Ba3Cr2NbO9 [P-3m1]
functional: r2SCAN+U
incompressibility: 172 GPa

Y2Ni2Sn [Immm]
functional: DFT (r2SCAN)
unscreened intraband plasma energy: 3.62 eV
smallest principal Drude plasma energy ħω_p: 2.91 eV
ħω of the lowest plasmon: 13.82 eV
−ε′/ε″ (633 nm): 0.02
opaque-surface solar absorptance α_sol: 44 %
luminous transmittance T_lum for a 10 nm thin film: 26 %

Hf3Ru3GeSi2 [P-62m]
functional: DFT (r2SCAN)
CIE L*: 77
color coordinate a*: -1
CIELAB b* (+ yellow, − blue): 0.00
metric chroma C*ab: 1

RbPuTe2 [P6_3/mmc]
functional: hybrid DFT (HSE06)
computed Eg: 1.4 eV

RbBaCl3 [R3c]
functional: r2SCAN+rVV10
ab-plane effective electron mass: 0.50 m0
electron m* (∥ c): 0.48 m0

Y2AlSi3 [Fmmm]
functional: DFT (r2SCAN)
CIE L*: 84
color coordinate a*: -1
CIELAB b* (+ yellow, − blue): 7
metric chroma C*ab: 7

Sn3Br5Cl [Cmmm]
functional: r2SCAN+rVV10
mean Sn Bader volume: 23.4 Å3
mean Br Bader volume: 40.8 Å3
mean Cl Bader volume: 34.8 Å3

Ni3In2Te2 [R-3m]
functional: DFT (r2SCAN)
volume: 19 Å^3/atom